{"compound": "monoclinic Ni₃(AsO₄)₂", "system": "(011) surface plane, on: anion", "method": "r2SCAN+U", "adsorption energy of H on an anion [eV]": -0.15}